First-principles data

PBE run on Ge7Si5 in P3m1, As substituting for Si (site 2 of 5), 1 in 15 (remark: doubtful) finished: total spin moment per cell = 0.264 Bohr magnetons, highest spin moment of any atom = 0.018 Bohr magnetons
PBEsol run on fergusonite YNbO4 in C2/c, no. 15, neutral Y vacancy defect, 24-site supercell finished: total spin moment per cell = 3 Bohr magnetons, highest spin moment of any atom = 0.524 Bohr magnetons